First-principles data

| Formula | Symmetry | Case | Method | Result | expt. |
|---|---|---|---|---|---|
| tetragonal SrSnO$_3$ | - | +1.5% biaxial strain in the (001) plane | HSE | unit-cell parameter a 5.761 Å; c-axis lattice parameter 8.137 Å; ρ$_{calc}$ 6.256 g/cm3; mean NN distance 2.167 Å; minimum distance from O to its nearest neighbors 2.034 Å; maximum distance from O to its first-shell neighbors 2.074 Å | unstrained SrSnO3 (orthorhombic, Pnma): density = 6.56 g/cm³ (powder, X-ray density) |
| MnFe$_4$Co$_4$Ni | P4mm | -1.5% uniaxial strain along [110] | GGA-PBEsol | unit-cell parameter a 2.433 Å; c-axis lattice parameter 17.41 Å; ρ$_{calc}$ 9.231 g/cm3; mean NN distance 2.413 Å; minimum distance from Ni to its nearest neighbors 2.433 Å; maximum distance from Ni to its first-shell neighbors 2.507 Å | - |